Computed values

Calculations on Rb2K2Au4Se3S [No. 44] with DFT-r2SCAN yield a computed band gap of 2.20 eV.